At the PBEsol level, NbLuSr$_2$O$_6$ [C2/m, #12] shows an ε$_s$ of 39.6.
At the PBEsol level, CeNiPb [P63/mmc] shows a RI at 193 nm of 1.188 and an extinction coefficient at 193 nm of 2.423.